Computed values

BaSrFe2Co2P4 [C222], 2 + 2 superlattice by MACE-MPA-0 (machine-learned potential) => average volume per atom 17.3 Å^3/atom
Cs2PdBiSb [C2/m], 2 + 2 superlattice by SevenNet-0+D3(BJ) (machine-learned potential) (remark: doubtful: it relaxed to a cell whose proportions differ from the given one's by over 8%) => average volume per atom 37.3 Å^3/atom
PbAt2, 2D sheet, 2L, θ = 180°, At atop Pb by HSE => calculated direct band gap 2.549 eV
BiSc3SbTe [P2/m, No. 10], 1:1 superlattice by PET-OMAD-S (machine-learned potential) => ΔE_f -1.00 eV/atom
SnPbSe2, 2D sheet, two monolayers stacked with a 180° twist, lead above deeper-lying selenium by r2SCAN+rVV10 => DOS within ~0.2 eV of E_F 0.276 states/eV per atom, binding energy per unit area between the two layers 0.517 J/m²
Cu3CoCd4 [P4/mmm, No. 123] by LDA => K_u 0.140 MJ/m³, orbital magnetic moment of the most magnetic element 0.093 Bohr magnetons, polycrystalline Poisson's ratio ν (Hill average) 0.387, aggregate compressional wave velocity V_P 4.171 km/s, v_t (polycrystal) 1.788 km/s, Debye temperature from elastic constants 247.0 K
Pd2FeMg [Pmmm, No. 47] by GGA-PBEsol (remark: not the ground state) => DOS within ~0.4 eV of E_F 0.728 states/eV per atom, spin polarization near E_F -65.94 %, highest spin moment of any atom 3.049 Bohr magnetons, orbital magnetic moment of the most magnetic element 0.064 Bohr magnetons
AgCuY2O4 [P-3m1, No. 164], 2:2 superlattice by r²SCAN => average electron effective mass 1.19 mₑ
GaPd2CaSr [C2, No. 5], 1:1 superlattice by PET-OMat-S (machine-learned potential) => ΔE_f -0.72 eV/atom
BiMnNi6 [Fm-3m, No. 225], 1:1 superlattice by HSE (remark: doubtful: it includes the strain energy of another functional's geometry) => ΔE_f -0.04 eV/atom
ZrSeHI, sheet, two layers, turned 180°, Se over I by HSE06+D3 => lattice constant a 3.668 Å, thickness between the outermost atoms 11.51 Å, center-to-center interlayer distance 7.710 Å
Cu2AlInBr8 [C2], 2 + 2 superlattice by PET-OMAD-S (machine-learned potential) => ΔE_f -0.84 eV/atom